We ran WC on CrTi<sub>2</sub>ScO<sub>6</sub> [R3] (remark: doubtful) and found that its net spin moment is 0.1 μB/atom.
When GaRuPdHf [F-43m] is calculated with SCAN, the density of states within about 0.2 eV of the Fermi energy is 0.631 states/eV per atom and the average Fermi velocity is 4.225 10⁵ m/s.
When Al<sub>6</sub>C<sub>3</sub>N<sub>2</sub> [R-3m] (at a pressure of 12 GPa) is calculated with r²SCAN+rVV10, the calculated energy band gap is 0.0 eV.
We ran GGA-PBEsol on Co<sub>3</sub>U<sub>2</sub>Si [P6<sub>3</sub>/mmc] (ε<sub>biax</sub> = +1.2% in the (0001) plane) and found that its net spin moment is 0.1 μB/atom.